DFT results

LAK gives an O vacancy in a stack of orthorhombic Hf0.5Zr0.5O2 between TiN(111) electrodes with 5.6 more O per nm² (6.3 Å from the electrode's outer plane at interface 1, in the orthorhombic Hf0.5Zr0.5O2, at a site bonded to 2 Hf + 2 Zr, 6.3×10¹³ per cm²) (remark: one site in one model) a number of Bader electrons that the electrode gains from the defect of -0.78. LAK on r2SCAN geometries gives a Zn atom (neighbours O at 1.87, 1.91 and 1.92 Å; H at 1.76 Å; nearest metal Zn at 2.81 Å; 1.76 Å from the defect) at interstitial H (charge 0; as H on metal; nearest metals Zn at 1.7 Å, Zn at 1.8 Å, Ga at 2.6 Å, Ga at 3.3 Å and Zn at 3.3 Å) in amorphous InGaZnO4 of low density (5.53 g/cm³) (remark: a learned potential made the glass; the isotropic part lacks core polarization; this form is never the stable one in HSE06) an isotropic ⁶⁷Zn hyperfine coupling of -37.8 MHz, a principal ⁶⁷Zn hyperfine value (smallest in size) of -22.6 MHz, a principal ⁶⁷Zn hyperfine value (middle in size) of -38.7 MHz and a principal ⁶⁷Zn hyperfine value (largest in size) of -52.0 MHz. r²SCAN gives the Ag(i) defect in alpha-quartz SiO2 (most stable geometry for each charge state) (remark: the supercell may bias an open shell's anisotropy; not checked against measurements) a lowest principal value of the elastic dipole (positive if it expands the crystal) (charge +2, Fermi level at the valence band top) of -0.6 eV, a middle principal value of the elastic dipole (positive if it expands the crystal) (charge +2, Fermi level at the valence band top) of 0.5 eV and a highest principal value of the elastic dipole (positive if it expands the crystal) (charge +2, Fermi level at the valence band top) of 6.2 eV. optB88-vdW//rev-vdW-DF2 gives the elementary step Al(N(CH3)2)2F* → Al(N(CH3)2)2* + F* over the Al–Rh-terminated (110) surface of RhAl (remark: this method puts whole depositions too far uphill) a reaction energy (each species adsorbed separately) of 0.87 eV. transition-state theory on optB88-vdW//r2SCAN+rVV10 predicts that tetrakis(dimethylamido)titanium adsorbed on a full inhibitor layer of acetylacetone (enol) (bound by Hacac → C5H7O2* + ½ H2; 2.5 per nm²), less one molecule per cell, on bare ruthenium(0001) (supercell area of 1.57 nm²) (remark: not checked against measurements; with estimated vibrations) has a Arrhenius activation energy of molecular desorption (250 °C) of 0.95 eV, a log10 of the rate constant of molecular desorption in s⁻¹ (150 °C) of 7.4, a log10 of the rate constant of molecular desorption in s⁻¹ (250 °C) of 9.6 and a log10 of the rate constant of molecular desorption in s⁻¹ (350 °C) of 11.1. PBEsol on HSE06 geometries predicts that the Ru(i) defect in m-HfO2 (charge +3, spin 1/2, about Ci symmetry, nucleus: Hf with 7 O at 2.03 to 2.22 Å, 3.83 Å from the atom with the most spin, mean of 2 alike) has a net spin on the atom (in its Voronoi cell) of 0.005 electrons. r²SCAN predicts that an O atom (bonded to 1 In, 1 Ga and 2 Zn; 3.58 Å from the defect) at an O vacancy (charge 0; the missing O was bonded to 1 Ga and 2 Zn; nearest metals Ga at 1.6 Å, Zn at 1.7 Å, Zn at 1.8 Å, In at 3.0 Å and Ga at 3.4 Å) in amorphous oxide with a metal composition of In:Ga:Zn = 5:1:3 (remark: such values missed their lab check; a learned potential made the glass) has a quadrupole coupling C_Q of ¹⁷O of -4.25 MHz and a field-gradient asymmetry η of 0.68. DD-PBE0 on HSE06 geometries gives the Fe(i)–Al(Si) center in diamond cubic Si (charge 0, spin 3/2, about Cs symmetry, nucleus: Fe with 9 Si at 2.45 to 2.80 Å and 1 Al at 2.46 Å, part of the defect and with the most spin) a net spin on the atom (in its Voronoi cell) of 2.544 electrons. optB88-vdW//rev-vdW-DF2 predicts that the reaction Al(CH3)2Cl* + TiF4* → Al(CH3)2ClF* + TiF3* on the Al-terminated Al3Ti(110) surface (remark: the same calculation in rev-vdW-DF2 missed its lab check; an adsorbate has partly split; only an estimate, as no saddle converged) has an activation barrier from the separately adsorbed reactants of 1.00 eV. DD-PBE0 on HSE06 geometries gives the P(Si)–B(Si) center in β-Si3N4 (charge -1, spin 1/2, about C1 symmetry, nucleus: Si with 4 N at 1.73 to 1.74 Å, 4.89 Å from the atom with the most spin) (remark: this charge is never the stable one; the isotropic part lacks core polarization) an isotropic ²⁹Si hyperfine coupling a of -33.1 MHz and an axial ²⁹Si hyperfine coupling b (A∥ = a + 2b) of -1.83 MHz. r2SCAN+rVV10 predicts that the band of the C-H stretch of CH bonded to two C and Hf (the higher in wavenumber of 2 such; 4 modes per cell) at the reacting site after the step O-H* + Hf(MeCp)2Me(OMe) → O-Hf(MeCp)2(OMe)* + CH4 on hydroxylated alpha-Al2O3 (0001) carrying 15.3 × 10¹⁴ bridging OH/cm² (simulation cell of 1.4 nm²) (remark: such values missed their lab check in r2SCAN+rVV10; the product may have lower forms) has a harmonic wavenumber of the band's lowest mode of 3192 cm-1, a harmonic wavenumber of the band's highest mode of 3252 cm-1, a harmonic wavenumber (as seen by a field normal to the surface) of 3229 cm-1 and a harmonic wavenumber (as seen by a field parallel to the surface) of 3220 cm-1. HSE06 (partly with r2SCAN force constants) + T-matrix and Boltzmann transport gives the Ni(C) defect in diamond (C) (charge state -1, 3 unpaired electrons, free-carrier scattering neglected) (remark: the same calculation in r2SCAN missed its lab check on dopants that give free carriers; leaves out scattering by the defect's spin or reorientation; from a small supercell, whose images affect the defect strongly) a threshold defect concentration (lowering the lattice thermal conductivity at 300 K by 10%) of 1.4e+18 cm⁻³ and a threshold defect concentration (lowering the lattice thermal conductivity at 300 K by 50%) of 2.3e+19 cm⁻³. r2SCAN + T-matrix and Boltzmann transport gives Ge on In's site in bixbyite In2O3 in Ia-3 (S6-symmetric In site, charge +1, no free-carrier scattering, 1e20 defects/cm³) (remark: this method missed its lab check on dopants that give free carriers; the defect's scattering is probably a little low) a reduction of the lattice thermal conductivity at 300 K of 4.8 % and an added thermal resistivity at 300 K of 3.7 m K/kW. harmonic transition-state theory on r2SCAN+rVV10//rev-vdW-DF2 predicts that CH2NH(ads) → CH2(ads) + NH(ads) on mixed-terminated (Al/Ni) NiAl(110) (remark: the same calculation in rev-vdW-DF2 missed its lab check on barriers) has a log10 of the forward rate constant in s⁻¹ (200 °C) of 4.0, a log10 of the forward rate constant in s⁻¹ (300 °C) of 5.7, a log10 of the forward rate constant in s⁻¹ (400 °C) of 6.9, a log10 of the backward rate constant in s⁻¹ (300 °C, per site at unit coverages) of 2.4 and a log10 of the reaction probability per collision from the gas (300 °C) of -0.7. RPBE + Boltzmann transport gives Cr3Si-type Mo3Si (remark: the same calculation in r2SCAN missed its lab check) a phonon-limited resistivity at 295 K of 14.3 μΩ cm, a phonon-limited resistivity at 373 K of 18.7 μΩ cm and a phonon-limited resistivity at 673 K of 35.1 μΩ cm. a collision-limit estimate on r2SCAN-D4//PBE0-D3(BJ) predicts that the gas-phase reaction AsH2(hmds) → AsH2 + hmds (hmds: bis(trimethylsilyl)amido) (remark: not checked against measurements) has a log10 of an upper bound on the high-pressure rate constant in s⁻¹ (200 °C) of -8.9, a log10 of an upper bound on the high-pressure rate constant in s⁻¹ (300 °C) of -3.9 and a log10 of an upper bound on the high-pressure rate constant in s⁻¹ (400 °C) of -0.5. one-shot HSE06 on r2SCAN+rVV10 orbitals and geometries gives a vacuum-separated ZrO2 (010) slab containing 6 cation layers and constructed from the monoclinic structure (space group P21/c) (biaxially strained by +1.5%, no adsorbates) (remark: not checked against measurements; the k-mesh can miss a band edge) an ionisation energy (mean of both faces) of 8.79 eV, an electron affinity (mean of both faces) of 3.63 eV and a computed band gap (counting any surface states) of 5.16 eV. PBEsol with a finer k-mesh on r2SCAN+rVV10 geometries gives a shorted capacitor of polar (Pca21) Hf0.5Zr0.5O2 (001) between W(110) electrodes (8 cation planes thick, ordered alloy, bcc W strained to fit the film, abrupt single-domain model, polarization counted from cubic fluorite, with Nb in place of all the outermost cations and 1/2 O added for each outermost cation at its top interface, polarized toward the top interface) (remark: the same calculation in HSE06 missed its lab check) an electron barrier (interface that the polarization points away from) of 1.34 eV, an electron barrier (interface that the polarization points toward) of 1.29 eV, a hole barrier (interface that the polarization points away from) of 2.70 eV and a hole barrier (interface that the polarization points toward) of 2.75 eV. ωB97M-V/SMD//B3LYP-D4 gives HO2⁻-mediated Ge–Ge bond oxidation of the Ge model cluster Ge(GeH3)F2–GeH3 in water (multistep oxidation in 1 M etchant with 3 extra explicit solvent waters) (remark: this method missed its lab check) a Gibbs energy of the reactant complex relative to the separated reactants (25 °C) of 12.4 kJ/mol, a Gibbs energy of the intermediate relative to the separated reactants (adduct, 25 °C) of -26.7 kJ/mol and a Gibbs energy of the product complex relative to the separated reactants (25 °C) of -418.1 kJ/mol. LDA on r2SCAN+rVV10 geometries predicts that an unsupported (100) nanosheet of 8 cation layers taken from cubic rock-salt MgO (Fm-3m) (2 by 2 cell, each surface having taken up 4 H2O for every 35 Å²) (remark: not checked against measurements) has an energy relative to the bulk rock salt (Fm-3m) phase and free H2O at 0 K of -134.1 meV per cation. transition-state theory on optB88-vdW//r2SCAN+rVV10 gives benzotriazole adsorbed on bare molybdenum(110) (supercell area of 1.12 nm²) (remark: not checked against measurements) a Arrhenius activation energy of molecular desorption (250 °C) of 3.54 eV, a log10 of the rate constant of molecular desorption in s⁻¹ (150 °C) of -22.7, a log10 of the rate constant of molecular desorption in s⁻¹ (250 °C) of -14.6, a log10 of the rate constant of molecular desorption in s⁻¹ (350 °C) of -9.2 and a log10 of the rate constant of molecular desorption in s⁻¹ (450 °C) of -5.3. one-shot HSE06 on r2SCAN+rVV10 orbitals and geometries gives a substrate-free Hf0.5Zr0.5O2 film 6 cation layers thick, cut parallel to the (100) plane of the antipolar Pbca crystal (indexed on a 10.0 × 5.2 × 5.1 Å cell, Hf and Zr in alternate planes, in-plane lattice relaxed, with areas as cut, bare) (remark: not checked against measurements; the k-mesh can miss a band edge) an electron affinity (from the bulk band edge, mean of both faces) of 3.00 eV. r²SCAN gives a Zn atom (neighbours O at 1.91, 1.98, 2.00 and 2.04 Å; nearest metal Zn at 2.73 Å; 3.41 Å from the defect) at interstitial H (charge 0; as H on metal; nearest metals Zn at 1.7 Å, Ga at 1.9 Å, Ga at 2.7 Å, Zn at 2.9 Å and Ga at 2.9 Å) in a-Ga-Zn-O (cation ratio Ga:Zn = 1:2) (remark: a learned potential made the glass; the structure isn't a minimum in HSE06; the isotropic part lacks core polarization; this form is never the stable one in HSE06) an isotropic ⁶⁷Zn hyperfine coupling of -6.4 MHz, a principal ⁶⁷Zn hyperfine value (smallest in size) of -5.3 MHz, a principal ⁶⁷Zn hyperfine value (middle in size) of -6.6 MHz and a principal ⁶⁷Zn hyperfine value (largest in size) of -7.4 MHz. r2SCAN-D4/SMD//B3LYP-D4 gives wet-chemical oxidation by aqueous HO2⁻ of the Ge-H bond in GeH3-H (microsolvated by 3 additional waters, 1 mol/L etchant, concerted oxidation) (remark: this method missed its lab check; the change with temperature is unreliable; ωB97M-V's barriers for Ge and SiGe are far above those from measured etch rates) a log10 of the Eyring rate per bond in s⁻¹ (80 °C, 1 mol/L of etchant) of -0.8.